Calculated properties

## α-cristobalite SiO2(101) with 2.4 OSiMe3 and 2.4 OH per nm², surface O atom (bonded to 2 Si; 2.7 Å below the surface's top heavy atom; one of 4 alike)
PBEsol ΔSCF on r2SCAN+rVV10 geometries results
remark: its lab check passed, but had no case like this; one of several forms of this termination
oxygen 1s ionisation energy referred to the vacuum level and calibrated against one measured line: 536.72 eV
O 1s core-level shift with respect to the substrate line: -0.50 eV

## SiIOCH(CH$_3$)$_2$* → CH$_3$CH(CH$_3$)O* + SiI* on Si-terminated C54-TiSi$_2$(111)
harmonic transition-state theory on optB88-vdW//rev-vdW-DF2 results
remark: the same calculation in rev-vdW-DF2 missed its lab check on barriers
log10 of the forward rate constant in s⁻¹ at 200 °C: 4.4
log10 of the forward rate constant in s⁻¹ at 300 °C: 5.7
log10 of the forward rate constant in s⁻¹ at 400 °C: 6.6
log10(k$_{rev}$/s⁻¹) at 300 °C, per site at unit coverages: 8.3

## Ru(0001) (clean surface), bis(cyclopentadienyl)ruthenium adsorbed on a full inhibitor layer of acetylacetone (enol) (bound by Hacac → C5H7O2* + ½ H2; 2.5 per nm²), less one molecule per cell,, surface cell area 1.57 nm²
transition-state theory on r2SCAN+rVV10 results
remark: not checked against measurements; with estimated vibrations
molecular desorption activation energy from the local Arrhenius slope at 250 °C: 0.75 eV
log10 of the prefactor of molecular desorption in s⁻¹ at 250 °C: 16.3
log10 of the molecular desorption rate constant in s⁻¹ at 150 °C: 7.3
log10 of the molecular desorption rate constant in s⁻¹ at 250 °C: 9.0
log10 of the molecular desorption rate constant in s⁻¹ at 350 °C: 10.2

## amorphous InGaZnO$_4$ with 6.9 OH per 100 Å² of surface, reaction [C6H6N]* + MoO2Cl2 → Cl* + [C6H6N]MoO2Cl at a full inhibitor layer of aniline (bound by aniline + OH* → C6H6N* + H2O; 4.3 per nm²), less one molecule per cell,, surface cell area 1.16 nm²
r2SCAN+rVV10 results
remark: an unconfirmed saddle; one patch of a glass that a learned potential made; the slab has a lower form
QTAIM charge of the reacting Zn atom at the transition state: 1.29 e
QTAIM charge of the reacting N atom at the transition state: -1.28 e
QTAIM charge of the reacting Mo atom at the transition state: 2.49 e
QTAIM charge of the reacting Cl atom at the transition state: -0.62 e

## the reaction CuO* → Cu* + O* on Cu(111)
harmonic transition-state theory on optB88-vdW//rev-vdW-DF2 results
remark: the same calculation in rev-vdW-DF2 missed its lab check on barriers; the saddle has no imaginary mode on a rigid slab
log10 of the forward rate constant in s⁻¹ at 200 °C: 11.4
log10 of the forward rate constant in s⁻¹ at 300 °C: 11.6
log10 of the forward rate constant in s⁻¹ at 400 °C: 11.7
log10(k$_{rev}$/s⁻¹) at 300 °C, per site at unit coverages: 10.8

## H/Mo(110) with 10.7 H atoms nm⁻² adsorbed on the originally clean surface, reaction H(g) → H(surface), 0.84 nm² supercell
r2SCAN+rVV10 results
remark: this method missed its lab check
mean energy of reaction for building up this coverage from zero: -3.16 eV

## amorphous In-Zn-O with In:Zn = 5:1, O atom (bonded to 4 In; 3.72 Å from the defect) at an O vacancy (charge 0; the missing O was bonded to 3 In; nearest metals In at 1.9 Å, In at 2.5 Å, In at 2.5 Å, In at 3.1 Å and In at 3.3 Å)
r²SCAN results
remark: not checked against measurements; a learned potential made the glass; it may ionize in a larger cell; with the core hole its sign may differ
initial-state contribution to the O 1s binding energy shift from the average over O atoms in the defect-free film: 0.14 eV
ΔE$_B$(O 1s, initial state) with respect to the same site in the defect-free cell: 0.07 eV

## alpha-Al2O3 (space group R-3c), La on Al's site, charge +2, spin 1, about C1 symmetry, nucleus: O with 3 Al at 1.88 to 2.00 Å and 1 O at 2.12 Å, with the most spin, mean of 2 alike
HSE06 results
¹⁷O isotropic hyperfine coupling constant: -28.5 MHz
uniaxial hyperfine constant b of the oxygen-17 nucleus (A∥ = a + 2b): -45.0 MHz
oxygen-17 quadrupole coupling constant (QCC): -9.16 MHz
η$_{EFG}$: 0.35
net unpaired spin inside the atomic Voronoi polyhedron: 0.549 electrons
s-projected spin magnetization within the atom's PAW sphere: 0.011 electrons

## reaction cod* → cyclo[CCH2CH2CHCHCH2CH2CH]* + H* on Al-terminated θ-CuAl2(001), cod: 1,5-cyclooctadiene
harmonic transition-state theory on r2SCAN+rVV10//rev-vdW-DF2 results
remark: the same calculation in rev-vdW-DF2 missed its lab check on barriers
log10 of the forward rate constant in s⁻¹ at 200 °C: -0.5
log10 of the forward rate constant in s⁻¹ at 300 °C: 1.7
log10 of the forward rate constant in s⁻¹ at 400 °C: 3.2
log10(k$_{rev}$/s⁻¹) at 300 °C, per site at unit coverages: 3.5
log10 of the reactive sticking coefficient at 300 °C: -3.4

## charge-compensated Ba-doped tetragonal HfO$_2$ (P42/nmc) with Ba on 6.25% of cation sites and vacancies on 3.12% of O sites, Hf$_{30}$Ba$_2$O$_{62}$ SQS supercell, one configuration, matched to the polar phase's (001) plane at 0% biaxial strain, own lowest-energy orientation
LDA results
remark: not checked against measurements; the tetragonal cell is distorted, and is tetragonal only on average
shortest axis of the pseudocubic unit cell: 4.973 Å
intermediate pseudocubic lattice parameter: 5.060 Å
long-axis lattice parameter of the pseudocubic cell: 5.226 Å

## solid C4H16B2N2 (SMILES C[N+]1(C)[BH2-][N+](C)(C)[BH2-]1), molecular solid, P$\bar{1}$, 1 f.u. per primitive cell
rev-vdW-DF2 results
remark: this method missed its lab check on differences between like compounds; this functional's sublimation energies depend on the pseudopotentials
static sublimation energy without vibrational contributions: 73.4 kJ mol⁻¹
sublimation enthalpy ΔH$_{sub}$ at 298 K: 68.4 kJ mol⁻¹
cohesive energy of the crystal relative to unrelaxed molecules: 74.3 kJ mol⁻¹
molecular relaxation energy (gas-phase minimum minus isolated molecule at its crystal geometry): -0.9 kJ mol⁻¹

## single Rh atom on freestanding graphene with an alternating N/O-substituted divacancy of 4 rim atoms
rev-vdW-DF2 on r2SCAN+rVV10 geometries results
remark: the same calculation in r2SCAN+rVV10 missed its lab check
binding energy at the most stable site, relative to the free atom (positive = bound): 4.23 eV
energy of the transition state for crossing the sheet, with the free atom as zero: -2.66 eV
energy relative to an adatom on the pristine sheet at its deepest site: -2.46 eV
saddle-point energy for permeation through the sheet, relative to an adatom on the pristine sheet: -0.89 eV